Crystal; Space group; System; Functional; Result
Pd7Te (palladium telluride); Fm-3m; -; r2SCAN; bulk modulus 168 GPa
LiSc2I2Br; I4/mmm; -; r²SCAN+rVV10; "shear modulus 19 GPa; Young's modulus 48 GPa"
VO[BO2F(OH)]; P-1; -; r²SCAN+U+rVV10; volume 11.5 Å³/atom
Zn15Co16TiS32 (zinc cobalt titanium sulfide); P-4; -; r2SCAN; "shear modulus 34 GPa; Young's modulus 88 GPa"
Ni2Mo3O12 (nickel molybdenum oxide); Pbcn; -; r²SCAN+U; volume 15.1 Å³/atom
Zr-Pd-Sn compound Zr5Pd6Sn9; R3m; -; r2SCAN; net moment 0.00 μB/atom
CuSbF6; Ia-3; -; r2SCAN; volume 12.5 Å³/atom
BaAl4O7 (barium aluminum oxide); Pmn21; -; r2SCAN; energy of formation -3.29 eV/atom
MgZnSi2As4; I-4; -; HSE06; calculated band gap 1.79 eV
Ra9Sn4O17; I-4; (110) surface; r2SCAN; surface energy 0.54 J/m2
hexagonal Co2Ge; P63/mmc; (0001) surface; r2SCAN; work function 4.27 eV
Ag16Hg7PdGe8S32; P1; -; r²SCANh; "calculated band gap with spin-orbit coupling 1.55 eV; energy above competing phases 19 meV/atom"